PBEsol on r2SCAN+rVV10 geometries run on a free-standing (001) film of 6 cation layers cut from monoclinic (P21/c) ZrO2, 2×1 cell, bare, doped with 2 Nd for Zr and 1 O vacancy per 54 Å² cell, dopants in the outermost cation layer (remark: not checked against measurements; includes a lasting rearrangement of the host) finished: solution energy of neodymium for host + hexagonal Nd2O3 → Nd-doped host + monoclinic ZrO2 = -0.346 eV per Nd, doping-induced change in the vacuum level difference (dopant-side surface minus opposite surface) = -1.80 eV
PBEsol on r2SCAN+rVV10 geometries run on vacuum-separated HfO2 (100) slab containing 6 cation planes and constructed from the non-centrosymmetric orthorhombic structure (space group Pca2_1), polar axis c, 1×2 cell, bare, doped with 2 Nd for Hf and 1 O vacancy per 51 Å² cell, dopants in the second cation layer (remark: not checked against measurements; the doped film is only metastable) finished: solution energy of neodymium for host + hexagonal Nd2O3 → Nd-doped host + monoclinic HfO2 = 0.555 eV per Nd, doping-induced change in the vacuum level difference (dopant-side surface minus opposite surface) = -0.90 eV